DFT results

Calculations on the gas-phase ion-pair formation e⁻ + SiMe3(tBu) → SiMe3⁻ + tBu⁺ + e⁻ with r2SCAN-D4//ωB97X-D3(BJ) (remark: not checked against measurements) yield a minimum energy thermochemically required for the reaction at 0 K of 9.20 eV. With a collision-limit estimate on PBE0-D3(BJ), we obtain for the gas-phase reaction InF2(OH) → InF2 + OH (remark: not checked against measurements) a log10 of an upper bound on the high-pressure rate constant in s⁻¹ at 200 °C of -17.7, a log10 of an upper bound on the high-pressure rate constant in s⁻¹ at 300 °C of -11.6 and a log10 of an upper bound on the high-pressure rate constant in s⁻¹ at 400 °C of -7.3. Calculations on a Zn atom (bonded to 5 O at 2.00 to 2.12 Å) in amorphous In-Ga-Zn oxide (In:Ga:Zn = 1:3:2) (defect-free, quenched sample 4) with LAK on r2SCAN geometries (remark: such values missed their lab check; a learned potential made the glass) yield a zinc-67 quadrupolar coupling C_Q of -15.8 MHz. Calculations on a nearest-neighbor $\mathrm{Ga_{Zn}}$–$\mathrm{N_{O}}$ pair in IGZO in P2/m (Ga and Zn ordered in rows, charge +1, spin 1/2, on the O site with 2 Ga and 2 Zn at a mean 2.03 Å, about Cs symmetry, nucleus: Zn with 4 O at 1.93 to 2.02 Å, 2.55 Å from the atom with the most spin) with DD-PBE0 on HSE06 geometries (remark: the isotropic part lacks core polarization) yield an isotropic hyperfine coupling constant of ⁶⁷Zn of -16.4 MHz and an axial hyperfine parameter b(⁶⁷Zn) (where A∥ = a + 2b) of 2.05 MHz. Calculations on gaseous Ta(C2H6NO)2(NMe2)3 (C2H6NO has SMILES CN(C)[O-]) (from the crystal with space group P21/c, 4 formula units per primitive cell) with rev-vdW-DF2 yield a molecular dipole moment of 2.64 D, an average Ta-O bond distance of 2.030 Å and an average Ta-N bond distance of 2.134 Å. With r2SCAN+rVV10, we obtain for the etch step *PtBr + *Br → PtBr2(g) (the Pt is an adatom, and takes Br from the terrace) on Pt(111) at a terrace loading of 3.7 Br/nm² (simulation cell with a 1.07 nm² cross-section parallel to the surface) (remark: not checked against measurements; its electronic state is in doubt; other bonds change too; the open-shell product is less sure) a reaction energy to the separated products of 3.29 eV, a product desorption energy of 3.75 eV and a desorption energy of the gaseous product from its lowest adsorbed form found of 3.84 eV. Calculations on a nearest-neighbor $\mathrm{N_{O}}$–$\mathrm{H_{i}}$ pair in corundum (alumina) (charge +1, spin 1/2, about C1 symmetry, nucleus: Al with 5 O at 1.82 to 2.01 Å and 1 N at 2.18 Å, 2.18 Å from the atom with the most spin) with HSE (remark: the isotropic part lacks core polarization) yield an isotropic component of the aluminum-27 hyperfine interaction of -16.8 MHz and an axial part b of the aluminum-27 hyperfine interaction (A∥ = A$_{iso}$ + 2b) of 2.07 MHz. With r²SCAN, we obtain for an O atom (bonded to 2 In and 1 Ga; 3.79 Å from the defect) at interstitial H (charge -1; as a hydroxyl; nearest metals Zn at 2.4 Å, Zn at 2.4 Å, Zn at 2.5 Å, Ga at 2.8 Å and In at 3.0 Å) in amorphous In-Ga-Zn oxide (In:Ga:Zn = 1:1:2) (remark: such values missed their lab check; a learned potential made the glass; it may ionize in a larger cell; metals trap two of the electrons, and in HSE06 such forms are almost never as stable as charge +1) a ¹⁷O QCC (C_Q) of 3.61 MHz and a η$_Q$ of 0.66. Calculations on Al_Zn + H near the interface of amorphous HfO$_2$ on amorphous InGaZn$_4$O$_7$ (d$_{int}$ = 2.3 Å (in a-InGaZn$_4$O$_7$, from interface #1)) with HSE (remark: one site in one model; not checked against measurements) yield an E$_B$, positive when bound, relative to interstitial H 5.8 Å deep in amorphous InGaZn$_4$O$_7$, E$_F$ = E$_{VBM}$ of amorphous InGaZn$_4$O$_7$ of 0.17 eV, an E$_{bind}$ (> 0 if bound) relative to interstitial H 5.8 Å into amorphous InGaZn$_4$O$_7$, E$_F$ at mid-gap (a-InGaZn$_4$O$_7$) of 0.17 eV and a H binding energy relative to interstitial H 5.8 Å into a-InGaZn$_4$O$_7$, positive if bound, E$_F$ at the CBM of a-InGaZn$_4$O$_7$ of 0.17 eV. Calculations on BCl$_3$ on the 0.25 ML hcp-O (2×2) precovered Ru(0001) surface (adsorbed as the whole molecule, 0.99 per square nanometre) with rev-vdW-DF2 (remark: not checked against measurements; at best metastable, as a reacted form is lower in r2SCAN+rVV10) yield an adsorption energy (negative if bound) of -0.88 eV. With ωB97M-V//ωB97X-D3(BJ), we obtain for SiHCl$_3$ + AlH$_3$ → SiH$_2$Cl$_2$ + AlH$_2$Cl (gas-phase ligand exchange) a transmission coefficient κ (Eckart tunneling, highest TS, 100 °C) of 1, a transmission coefficient κ (Eckart tunneling, highest TS, 200 °C) of 1, a transmission coefficient κ (Eckart tunneling, highest TS, 300 °C) of 1 and a transmission coefficient κ (Eckart tunneling, highest TS, 400 °C) of 1. Calculations on the Mo vacancy at the top of the slip by 1/2[11-1] on (112) in molybdenum in Im-3m with PBEsol on r2SCAN geometries (remark: not checked against measurements; may be too low, as whole planes slid) yield a segregation energy at the site closest to the fault plane (negative = bound) of -1.674 eV. Calculations on the gas-phase DEA reaction NiPr$_2$ + e⁻ → (CH$_3$)$_2$CHNC(CH$_3$)$_2$ + H⁻ (parent molecule: diisopropylaminyl radical) with B2GP-PLYP-D3(BJ)//ωB97X-D3(BJ) (remark: not checked against measurements) yield a minimum energy thermochemically required for the reaction at 0 K of 0.62 eV. With scalar-relativistic r2SCAN, we obtain for the tungsten–platinum neutral-atom pair in isolation (in the lowest electronic state located) an energy of the second-lowest electron configuration found relative to the lowest at r = 1.6 Å of 0.41 eV, an energy of the second-lowest electron configuration found relative to the lowest at r = 1.8 Å of 0.02 eV, an energy of the second-lowest electron configuration found relative to the lowest at r = 2 Å of 0.32 eV and an energy of the second-lowest electron configuration found relative to the lowest at r = 2.2 Å of 0.54 eV. Calculations on a $\mathrm{F_{i}}$ center in tungsten in Im-3m (F$_2$ partial pressure of 1 bar, provided no compound precipitates) with r²SCAN (remark: not checked against measurements) yield a log10 of the fluorine solubility (atoms per host atom) at 100 °C of -43.4, a log10 of the fluorine solubility (atoms per host atom) at 400 °C of -25.8 and a log10 of the fluorine solubility (atoms per host atom) at 800 °C of -17.7. Calculations on a $\mathrm{Be_{B}}$ center in zinc blende boron phosphide in F-43m ([defect] = 1×10²⁰ cm⁻³, q = -1, ignoring scattering from mobile carriers) with PBEsol (partly with r2SCAN force constants) + T-matrix and Boltzmann transport (remark: the same calculation in r2SCAN missed its lab check on dopants that give free carriers) yield an average phonon-defect scattering rate at 1.5 THz of 0.018 ns⁻¹, an average phonon-defect scattering rate at 2 THz of 0.056 ns⁻¹, an average phonon-defect scattering rate at 3 THz of 0.30 ns⁻¹, an average phonon-defect scattering rate at 4 THz of 1.1 ns⁻¹, an average phonon-defect scattering rate at 6 THz of 14 ns⁻¹ and an average phonon-defect scattering rate at 8 THz of 54 ns⁻¹. Calculations on Mn on Ga's site at the I2 stacking fault on (0001) in gallium nitride in P6$_3$mc (net charge -1 e) with r²SCAN (remark: not checked against measurements) yield a dopant segregation energy at the site closest to the fault plane, taken from the side of the polar fault with the lower dopant energy, negative values meaning segregation is favored of 0.057 eV and a minimum segregation energy over sites near the planar fault, for the side of the polar fault on which the defect has the lower energy, negative if bound to the fault of -0.001 eV. With ωB97M-V/SMD//B3LYP-D4 with no outer waters, we obtain for the aqueous half-reaction [MoCl(OH)3(H2O)2] + H⁺ + e⁻ ⇌ [MoCl(OH)2(H2O)3] (remark: this method missed its lab check; the method's mean absolute error on like measurements is 0.49 V) an E⁰ vs. standard hydrogen electrode of -0.26 V. Calculations on an In atom (neighbours O at 2.01, 2.11, 2.11, 2.14 and 2.24 Å; nearest metal Zn at 3.17 Å; 2.41 Å from the defect) at interstitial H (charge +1; as a hydroxyl; nearest metals In at 2.4 Å, Ga at 2.5 Å, Ga at 2.6 Å, Ga at 2.8 Å and Ga at 3.0 Å) in amorphous In-Ga-Zn oxide (In:Ga:Zn = 1:4:1) with HSE06 ΔSCF on r2SCAN geometries (remark: not checked against measurements; a learned potential made the glass; without the cell's charged background, about 0.2 eV higher per unit of positive charge) yield a XPS chemical shift ΔE$_b$ of the In 3d level relative to its mean in the defect-free film of 0.30 eV. Calculations on polar Pca2₁ orthorhombic HfO$_2$ ((011) film at +2% in-plane biaxial strain, single-domain switching, polar and nonpolar (spacer) layers trading places) with r²SCAN (remark: not checked against measurements) yield a half of the polarisation reversal 2P_s along the c-axis of 45.6 μC/cm². With HSE06-D3//r2SCAN+rVV10, we obtain for ZrCl4 adsorbed on dried amorphous SiO2, with strained, exposed Si and 1.4 free OH per nm² (coverage 0.69 per nm², intact) (remark: the same calculation in r2SCAN+rVV10 missed its lab check; one small patch, and a learned potential made the glass; the surface is metastable, as it has a lower form; at best metastable, as a reacted form is lower in r2SCAN+rVV10) an adsorption energy (negative if bound) of -1.22 eV. Calculations on a $\mathrm{Fe_{Ti}}$ center in anatase titanium dioxide (spin-2 defect with charge -2, near-D2d geometry) with DD-PBE0 on HSE06 geometries yield a spin population summed over all Fe atoms of 3.79 electrons, a spin population summed over all O atoms of 0.36 electrons and a spin population summed over all Ti atoms of -0.15 electrons. With HSE06 (relaxed in HSE06), we obtain for a-In-Ga-Zn-O (In:Ga:Zn = 1:2:1) containing an O_i defect (site-averaged value) (remark: a learned potential made the glass; not checked against measurements, and a related check on crystals missed) a U_eff of -0.97 eV. Calculations on the gas-phase dissociative electron attachment e⁻ + Me2SO → CH3S(O)CH2⁻ + H (parent molecule: dimethyl sulfoxide) with r2SCAN-D4//ωB97X-D3(BJ) (remark: not checked against measurements) yield a minimum energy thermochemically required for the reaction at 0 K of 2.64 eV.